Crystal	Space group	Case	experimental value	Theory	Remark	me* [m₀]
Kr	#225	at 2 GPa	Kr (solid, Fm-3m) at ambient pressure: electron mass = 0.5 m_e (from Wannier series of methyl iodide impurity, impurity absorption spectra)	r2SCAN+D3(BJ)	-	0.40
CTe2	#166	-	-	HSE06+D3	doubtful	0.87
X2-Y2SiO5	-	biaxially strained by +1% in the (010) plane	-	r2SCAN	-	0.59
ordered SrSe0.5Te0.5	#129	-	-	LDA	-	0.20
C4H9NO4Se	#7	at 1.5 GPa	-	LDA	doubtful	3.30
SrClI	#12	-	-	rev-vdW-DF2	-	0.32
ordered Ba0.25Ca0.75Te	#65	-	-	MS-PBEl	doubtful	0.40
RbAlSbH	#186	-	-	HSEsol	-	0.36
chalcopyrite CuAlSe2	-	ε_[001] = -0.5%, uniaxial	-	PBEsol	-	0.11
C18H10Cl2O2S2	P-1	-	-	HSE06+D3(BJ)	doubtful	5.05
Mg2HgS2Te	#44	-	-	PBEsol	-	0.16
C8H10FNO	#2	-	-	HSE06+D3	-	3.32
MgAl2Se4	#166	-	-	r2SCAN+rVV10	-	0.20
dolomite (CaMgC2O6)	-	ε_[11-20] = -0.8%, uniaxial	-	r2SCAN	doubtful: two programs disagree under PBEsol	1.66
BaSF	#12	-	-	LDA	-	1.50
SrPb2Te3	#164	at the lattice parameters of SrSn2Te3	-	HSE12	-	0.19
C7H9NO2Se	#1	-	-	HISS	-	2.33
YAlTa2O8	P2	-	-	r2SCAN	-	2.17
Li2SnGeS4	Cm	-0.5% biaxial strain in the (100) plane	-	r2SCAN	-	0.50
C15H7Cl2N4O2	#14	at 2 GPa	-	HSE06+D3(BJ)	doubtful: the cell isn't fully relaxed	0.97
Na2SeS	P63mc	-1.6% biaxial strain in the (10-10) plane	-	PBEsol	-	0.36
Pb2CdZnSe4	#156	-	-	optPBE-vdW	doubtful	0.58
ordered Hf0.5Zr0.5O3	#6	-	-	rev-vdW-DF2	doubtful	1.04
SnZrO3	#38	-	-	GLLB-SC	-	0.41
Sr2TeCl2	#164	-	-	HLE16	-	0.70
CS14	#166	at 6 GPa	-	LDA	-	0.40
FrKMnF5	#47	+5.4% shear, axes [001] and [100]	-	HSE06	doubtful	8.35
MgCdZn4Se6	P3m1	-	-	HSE06	-	0.14
GaAl3P2Sb2	#38	ε_[001] = -3%, uniaxial	-	HSE06	-	0.21
zircon-type LuVO4	I41/amd	-0.5% uniaxial strain along [110]	-	PBEsol	-	1.09
RbKNaSb	P-6m2	-	-	r2SCAN	-	0.16
CaIn2Te4	#97	biaxially strained by -3% in the (001) plane	-	revTPSS	doubtful	0.26